DFT results

At the HSE06 on r2SCAN geometries level, an H atom (neighbours Ga at 1.65 Å (which has 3 O), In at 1.96 Å (3 O); nearest O at 2.78 and 2.80 Å) at an O vacancy holding one H (charge -1; as H on metal; the missing O was bonded to 2 In and 1 Ga; nearest metals Ga at 1.9 Å, In at 2.0 Å, In at 3.1 Å, Zn at 3.1 Å and In at 3.8 Å) in amorphous InGaZnO4 of low density (4.75 g/cm³) (remark: such values missed their lab check, which had only other elements; a learned potential made the glass; it may ionize in a larger cell; metals trap two of the electrons, and in HSE06 such forms are almost never as stable as charge +1) shows a ²H QCC (C_Q) of 0.057 MHz and a ηQ of 0.56.